Within PBEsol on r2SCAN geometries, one impact of a neutral 50 eV Ar atom on fluorinated monoclinic HfO2(-111) at a coverage of 18.3 F nm⁻² (incident at 75° from the normal, on a line that passes 1.62 Å from F 0.6 Å above the top and 1.93 Å from F 1.8 Å above the top, slab at 0 K, at the moment of the greatest force on the projectile) (remark: not checked against measurements; one trajectory, not a mean) is found to have a potential energy relative to the slab at rest and the projectile at infinity of 7.58 eV.
An ordered monolayer of the sulfonic acid C18H38O3S (R-SO3H → RSO3* + ½ H2, R = octadecyl) on clean NiAl(110) surface (coverage 3.46 molecules nm⁻², 2 per surface cell) was studied in r2SCAN+rVV10 on rev-vdW-DF2 geometries (remark: this kind of calculation missed its lab check; such changes were mostly too negative), where its overlayer-induced change in work function ΔW equals -0.73 eV.